Simulation summary

compound & space group & method & remark & net magnetic moment μ [μ_B/atom] \\
\hline
AgCd2AlO4 (silver cadmium aluminum oxide) & I-42m & DFT-r2SCAN & - & 0.00 \\
Mg30FeVO32 (magnesium iron vanadium oxide) & P4/mmm & r²SCAN+U & the magnetic order is undecided & 0.11 \\
CsCl-type AuCd & - & DFT-r2SCAN & - & 0.00 \\
ordered Hf0.25Zr0.75O2 & P-1 & DFT-r2SCAN & - & 0.00 \\
Bi6Zn2Ru8O27 (bismuth zinc ruthenium oxide) & C2 & DFT-r2SCAN & - & 0.00 \\
ErHPo & P-6m2 & DFT-r2SCAN & 4f moments left out & 0.00 \\
Cu3ZnV4O14 (copper zinc vanadium oxide) & P1 & r²SCAN+U & the magnetic order is undecided & 0.05 \\
TlCaZrF7 (thallium calcium zirconium fluoride) & Cmcm & DFT-r2SCAN & - & 0.00 \\